Within DFT (r2SCAN), CdCrSTe [P3m1] (+1% uniaxial strain along [1-100]) is found to have a near-Fermi-level density of states (DOS, window half-width ≈ 0.2 eV) of 0.390 states/eV per atom, an average Fermi velocity of 3.735 10⁵ m/s, a spin polarization ratio near the Fermi energy of 39.50 % and a maximum local spin moment of 3.631 Bohr magnetons.
Within DFT (PBE), Ga3NPAs [P3m1] (-1.2% biaxial strain in the (11-20) plane) is found to have a near-Fermi-level density of states (DOS, window half-width ≈ 0.2 eV) of 0.081 states/eV per atom, a total energy per atom referenced to zero strain of 2.667 meV/atom and a mean biaxial stress (tension positive) of -1.964 GPa.
Within DFT (LDA), Ni6FeMn [P4/mmm] (remark: doubtful) is found to have a near-Fermi-level density of states (DOS, window half-width ≈ 0.2 eV) of 0.917 states/eV per atom.
AlIn2N2Sb [Imm2] was studied in DFT (PBE), where its near-Fermi-level density of states (DOS, window half-width ≈ 0.2 eV) equals 0.234 states/eV per atom.
NiAs-type MoN [P6_3/mmc] (+1% biaxial strain in the (0001) plane) was studied in PBE+rVV10L, where its near-Fermi-level density of states (DOS, window half-width ≈ 0.2 eV) equals 0.486 states/eV per atom, its average Fermi velocity equals 6.799 10⁵ m/s, its total energy per atom referenced to zero strain equals 3.867 meV/atom and its mean biaxial stress (tension positive) equals 6.428 GPa.
AuNi3Sn4 [C2/m] was studied in DFT (PBE), where its near-Fermi-level density of states (DOS, window half-width ≈ 0.2 eV) equals 0.511 states/eV per atom.
Within DFT (PBE), Ru4NbTa3 [Pmmm] (at 3 GPa) is found to have a near-Fermi-level density of states (DOS, window half-width ≈ 0.2 eV) of 0.854 states/eV per atom.
Within PW91, HfWCSi [R3m] (remark: doubtful) is found to have a near-Fermi-level density of states (DOS, window half-width ≈ 0.2 eV) of 0.280 states/eV per atom.
Within DFT (r2SCAN), Sn2Ge2TeO [P4mm] is found to have a near-Fermi-level density of states (DOS, window half-width ≈ 0.2 eV) of 0.489 states/eV per atom.
Within DFT (PBEsol), Hg2STe [R-3m] (on the lattice of Pb2STe) is found to have a near-Fermi-level density of states (DOS, window half-width ≈ 0.2 eV) of 0.697 states/eV per atom and an average Fermi velocity of 4.395 10⁵ m/s.
Within DFT (r2SCAN), Zr2MoRu3Si3 [Amm2] (+0.75% biaxial strain in the (001) plane) is found to have a near-Fermi-level density of states (DOS, window half-width ≈ 0.2 eV) of 0.561 states/eV per atom, a total energy per atom referenced to zero strain of 1.940 meV/atom and a mean biaxial stress (tension positive) of 2.683 GPa.
Within DFT (PBEsol), a sheet of Ru3Se4 is found to have a near-Fermi-level density of states (DOS, window half-width ≈ 0.2 eV) of 0.755 states/eV per atom.
NbTiB2 [P4/mmm] was studied in DFT (LDA), where its near-Fermi-level density of states (DOS, window half-width ≈ 0.2 eV) equals 0.343 states/eV per atom and its average Fermi velocity equals 6.827 10⁵ m/s.
Within LDA (VWN), MoCrN2 [P6_3/mmc] is found to have a near-Fermi-level density of states (DOS, window half-width ≈ 0.2 eV) of 0.609 states/eV per atom.
Within rev-vdW-DF2, ZrTiTe4 [P2/m] (+2.4% uniaxial strain along [010]) is found to have a near-Fermi-level density of states (DOS, window half-width ≈ 0.2 eV) of 0.388 states/eV per atom, a total energy per atom referenced to zero strain of 3.067 meV/atom and a uniaxial stress (+ tensile, − compressive) of 1.462 GPa.
Within DFT (PBE), Ru2NbTa [P4/mmm] (-0.8% biaxial strain in the (001) plane) is found to have a near-Fermi-level density of states (DOS, window half-width ≈ 0.2 eV) of 0.858 states/eV per atom and an average Fermi velocity of 4.101 10⁵ m/s.
Within DFT (PBE), ZnCuS2 [P-4m2] is found to have a near-Fermi-level density of states (DOS, window half-width ≈ 0.2 eV) of 0.679 states/eV per atom and an average Fermi velocity of 3.233 10⁵ m/s.
WZrHfC [P-6m2] (-3% uniaxial strain along [0001], other dimensions held) was studied in RPBE, where its near-Fermi-level density of states (DOS, window half-width ≈ 0.2 eV) equals 0.857 states/eV per atom, its total energy per atom referenced to zero strain equals 13.13 meV/atom and its uniaxial stress (+ tensile, − compressive) equals -8.977 GPa.
SnSi4C3Ge2 [R3m] was studied in DFT (LDA), where its near-Fermi-level density of states (DOS, window half-width ≈ 0.2 eV) equals 0.128 states/eV per atom.
Within DFT (PBE), CrCdSe2 [R3m] is found to have a near-Fermi-level density of states (DOS, window half-width ≈ 0.2 eV) of 0.511 states/eV per atom, an average Fermi velocity of 3.059 10⁵ m/s, a spin polarization ratio near the Fermi energy of 100 % and a maximum local spin moment of 3.966 Bohr magnetons.
Ga2NAs [P3m1] (on the lattice of Ga2NP) was studied in DFT (r2SCAN), where its near-Fermi-level density of states (DOS, window half-width ≈ 0.2 eV) equals 0.100 states/eV per atom.
RuMo [P4/mmm] was studied in DFT (LDA), where its near-Fermi-level density of states (DOS, window half-width ≈ 0.2 eV) equals 1.040 states/eV per atom and its average Fermi velocity equals 6.184 10⁵ m/s.
Within LAK, AgCuAl [I4mm] (at 16 GPa) is found to have a near-Fermi-level density of states (DOS, window half-width ≈ 0.2 eV) of 0.188 states/eV per atom and an average Fermi velocity of 12.05 10⁵ m/s.
Zn2AuIrGe2 [R3m] was studied in DFT (PBEsol), where its near-Fermi-level density of states (DOS, window half-width ≈ 0.2 eV) equals 0.402 states/eV per atom.